Calculated properties

reaction Co(tmeda)Cl2* → CoCl2* + tmeda* on Si-terminated CoSi2(111), tmeda: tetramethylethylenediamine
functional: rev-vdW-DF2
breaking Co-N bond distance at the TS: 3.26 Å
ν‡ (magnitude of the imaginary frequency, fixed slab): 39 1/cm
net adsorbate charge at the transition state from Bader analysis: -0.74 e
ZPVE correction to the forward barrier height: -0.04 eV